First-principles data

Within r²SCAN, AlMoSiN in P6_3mc is found to have a density of 5.727 g/cm³, a mean distance to the nearest neighbour of 2.207 Å, a lattice constant a of 2.803 Å, a lattice constant c of 14.06 Å and a mean distance from the Mo site to its 3 nearest neighbours of 2.366 Å.
Within HSE06, PdNiCuIn in P-1 (remark: doubtful: the average over energy may be far from the value at the Fermi level itself, and can even change the other way) is found to have a density of states within about 0.4 eV of the Fermi level of 0.247 states/eV per atom.
Within r²SCAN, TaWGeSi3 in P4mm (+1.6% (100) biaxial strain) is found to have a volume of 14.6 Å³ per atom.
Within PBEsol, SrGeSn2O6 in Imm2 is found to have a theoretical smallest direct gap of 2.288 eV.
TiV3O6 in R3 was studied in PBEsol (remark: doubtful; without LO-TO splitting), where its highest zone-center phonon equals 611 cm⁻¹.
Within r²SCAN, Al6P5As in P-4m2 is found to have a formation energy of -0.73 eV per atom.
Within PET-OMat-S (machine-learned potential), NiCo2Ga3 in P4/mmm is found to have a shear modulus (Hill average) of 55.30 GPa, a Young's modulus (Hill average) of 149.1 GPa, an elastic constant C11 of 224.7 GPa, an elastic constant C12 of 115.9 GPa, an elastic constant C13 of 152.9 GPa and an elastic constant C33 of 179.6 GPa.
CaPt3Cu2 in P6/mmm (in the unit cell of BaPt3Cu2) was studied in AM05, where its theoretical band gap equals 0.00 eV.